| formula | space group | functional | remark | result |
|---|---|---|---|---|
| tetragonal CaHI (calcium hydride iodide) | P4/nmm, no. 129 | r²SCAN | - | r2SCAN electronic dielectric constant 4.19 |
| LuIn3 | Pm-3m | phonons alone in PBEsol, at 300 K | - | electron mean free path at room temperature 10.5 nm |
| orthorhombic ScGeB | Cmcm, no. 63 | r²SCAN | - | net magnetic moment μ 0.00 μ_B/atom |
| tetragonal CaPaP2 | I4_1/amd, no. 141 | r²SCAN | - | volume 23.4 A^3/atom |
| Na6As2S7 | R3 | r²SCAN | - | piezoelectric d coefficient for hydrostatic loading 3.8 pC/N; largest shear component of the piezoelectric tensor d_ij 30.4 pC/N; k²_max (thickness-shear mode) 11.3 % |
| rhombohedral Al2SbAs | R3m, no. 160 | optB86b-vdW | - | formation energy -0.30 eV per atom |
| orthorhombic PdAsS | Pca2_1, no. 29 | r2SCAN, for the best-conducting or the mean polarisation | above a zero of ε1 at 0.96 eV that is too damped to count | energy of the first plasmon for the polarisation of highest conductivity or averaged over polarisations 20.31 eV |
| In2(NO2)Cl5 | Amm2 | rev-vdW-DF2 | - | volume 23.4 A^3/atom |